Simulation summary

| Formula | Symmetry | System | Theory | Theoretical bandgap [eV] |
|---|---|---|---|---|
| Cu4InSn | F-43m | - | MN15-L | 0.00 |
| Zn3CdTe4 | Amm2 | - | SOGGA11 | 1.66 |
| Be2SnZn2Te5 | Imm2 | - | DFT (PBEsol) | 0.45 |
| ZrCuInAl | Pmmm | - | r²SCAN+SOC | 0.00 |
| Ta3VPt4Al4 | P-43m | - | DFT (PBEsol) | 0.21 |
| Al2InGaAsSb3 | Amm2 | - | vdW-DF2 | 0.00 |
| GdGa3O6 | R3 | +2.4% uniaxial strain along [0001], other dimensions held | HSE06 hybrid DFT | 4.34 |
| Ra2LaMoO6 | Fm-3m | -1.5% biaxial strain in the (001) plane | HSE06 hybrid DFT | 0.00 |
| Sr2CuZn | R3m | on the lattice of Sr2PtZn | DFT (PBEsol) | 0.00 |
| Cu4As | I4/m | - | DFT (PBEsol) | 0.00 |
| SnBi4O7 | P-3m1 | - | rVV10 | 0.00 |
| Pd3CuGa2 | P4/mmm | - | r²SCAN-L | 0.00 |